Computed values

gas-phase dissociation Nb(SiMe3)F4⁺ (rearranged) → NbF4 + SiMe3⁺ by ωB97M-V//ωB97X-D3(BJ) (remark: not checked against measurements) => 0 K dissociation energy 1.13 eV
gas-phase dissociation La(NHMe)3⁺ (rearranged) → La(NHMe)2 + NHMe⁺ (rearranged) by ωB97M-V//ωB97X-D3(BJ) (remark: not checked against measurements) => 0 K dissociation energy 2.75 eV
the gas-phase dissociation SeMe(NHtBu)⁺ → SeMe⁺ + NHtBu by ωB97M-V//ωB97X-D3(BJ) (remark: not checked against measurements; the ion is at best metastable) => 0 K dissociation energy 3.79 eV
gas-phase dissociation ScCp2(SiH3)⁻ → ScCp2⁻ + SiH3 by ωB97M-V//ωB97X-D3(BJ) (remark: not checked against measurements; a ground state's spin is unsure) => 0 K dissociation energy 3.38 eV
gas-phase dissociation Sb(tBu)Cl2⁺ → Sb(tBu)Cl⁺ + Cl by ωB97M-V//ωB97X-D3(BJ) (remark: not checked against measurements) => 0 K dissociation energy 2.67 eV
gas-phase fragmentation reaction [Mn(NH2)(CO)3]⁺ → [CO]⁺ + Mn(NH2)(CO)2 by ωB97M-V//ωB97X-D3(BJ) (remark: not checked against measurements; unsure, as CCSD(T) disagrees; a ground state's spin is unsure) => 0 K dissociation energy 8.38 eV
gas-phase dissociation MoO2(NH2)(iPr-amd)⁻ → MoO2(NH2)⁻ + iPr-amd, iPr-amd: N,N'-diisopropylacetamidinato by ωB97M-V//ωB97X-D3(BJ) (remark: not checked against measurements) => 0 K dissociation energy 3.12 eV
the gas-phase dissociation AsH(OiPr)2⁻ → AsH(OiPr)⁻ + OiPr by ωB97M-V//ωB97X-D3(BJ) (remark: not checked against measurements) => 0 K dissociation energy 2.17 eV